According to r2SCAN, FrTl(SeO<sub>4</sub>)<sub>2</sub> in R-3 has a per-atom electron population of the occupied Tl(6s) states of 0.7, a band center ε_6s − E<sub>VBM</sub> of occupied Tl states of -5.54 eV, a per-atom electron population of the occupied Tl(6p) states of 0.7, a band center ε_6p − E<sub>VBM</sub> of occupied Tl states of -4.03 eV, a per-atom electron population of the occupied Se(4p) states of 1.4 and a band center ε_4p − E<sub>VBM</sub> of occupied Se states of -4.92 eV.

According to r2SCAN+rVV10, C9H7BrCuN3O2 in P-1 has a modulus of rigidity (G) of 9.3 GPa, an elastic modulus (E) of 24.6 GPa, a Poisson's ratio σ of 0.32, a ρ of 2.36 g cm⁻³, a bulk modulus −V(∂P/∂V) of 16.3 GPa and a universal anisotropy index A^U of 12.

According to r2SCAN, Pd6Cu5Sb in Cmmm has a ΔH<sub>f</sub> of -0.2 eV/atom.

According to r2SCAN+rVV10, PbGdAgSe<sub>3</sub> in P2<sub>1</sub>/m has a theoretical E<sub>g</sub> (direct) of 1.72 eV and a theoretical energy gap including spin-orbit interaction of 1.41 eV.

According to r2SCAN, Ta2NbIn in P4/mmm has an unscreened Drude plasma energy of 3.82 eV, a minimum unscreened plasma energy over polarizations of 3.08 eV, a lowest plasmon frequency of 19.23 eV, a solar absorptance α<sub>s</sub> (opaque) of 43 %, a luminous transmittance of a 10 nm thick film of 19 % and a width of the hyperbolic region of 0.00 eV.

According to r2SCAN, Y<sub>3</sub>Ni<sub>4</sub>Sn<sub>4</sub> in Immm has a theoretical energy gap including spin-orbit interaction of 0.00 eV.

According to r2SCAN, Ta<sub>3</sub>CrGa<sub>2</sub>C<sub>2</sub> in P3m1 has a resistivity–mean free path product along the worst axis of 169 ×10⁻¹⁶ Ω m².

According to r2SCAN, Ti4MnPd15 in P4/mmm has a N(E<sub>F</sub>) of 0.22 per eV per atom.

According to r2SCAN, Pd<sub>2</sub>Cu<sub>2</sub>Sb in R-3m has an average Bader volume per Pd atom of 16.6 Å3, an average Bader volume per Cu atom of 12.2 Å3 and an average Bader volume per Sb atom of 17.3 Å3.

According to r2SCAN+U+rVV10, CsTl<sub>2</sub>Mn<sub>3</sub>Cl<sub>9</sub> in R-3m has a net magnetic moment μ of 0.0 Bohr magnetons per atom.

At the r2SCAN+rVV10 level, the 121Sb Mössbauer resonance in Au<sub>4</sub>SnBi<sub>2</sub>Sb in I4/mmm shows a Sb isomer shift relative to InSb of -2.23 mm/s and a Mössbauer quadrupole coupling of antimony of -0.48 mm/s.

At the HSE06 level, LiI2Br in P1 shows a theoretical bandgap of 1.9 eV.

At the r2SCAN level, Y<sub>5</sub>Rh<sub>2</sub>Cu in I4/mcm shows a volume-normalized absorption cross section of a small nanosphere in water (400–700 nm) of 19 μm²/μm³ and a volume-normalized absorption cross section of a small nanosphere in water (700–1350 nm) of 5.4 μm²/μm³.

At the r2SCAN level, La<sub>3</sub>CuO in Pnma shows a plasma frequency of 2.02 eV, an rms Fermi velocity ⟨v_F²⟩^(1/2) of 2.50 ×10⁵ m/s, a λ × ρ<sub>0</sub> of 31.6 ×10⁻¹⁶ Ω m², a minimum plasma frequency of 1.86 eV, a highest plasma frequency ω<sub>p</sub> in any direction of 2.19 eV and a product of resistivity and electron mean free path along the most favourable axis of 27.2 ×10⁻¹⁶ Ω m².

According to r2SCAN, the 121Sb Mössbauer spectrum of SrOs4Sb12 in Im-3 has a Sb isomer shift relative to InSb of 0.00 mm/s, a Mössbauer quadrupole coupling of antimony of 8.75 mm/s, a V<sub>zz</sub>(Sb) of -20.0 ×10²¹ V/m² and an asymmetry parameter η of the Sb EFG tensor of 0.43.

At the r2SCAN level, Sc<sub>3</sub>AsSe<sub>2</sub> in Immm shows a plasma frequency of 4.57 eV, an rms Fermi velocity ⟨v_F²⟩^(1/2) of 5.75 ×10⁵ m/s, a λ × ρ<sub>0</sub> of 14.4 ×10⁻¹⁶ Ω m², a minimum plasma frequency of 3.87 eV, a highest plasma frequency ω<sub>p</sub> in any direction of 5.20 eV and a product of resistivity and electron mean free path along the most favourable axis of 11.8 ×10⁻¹⁶ Ω m².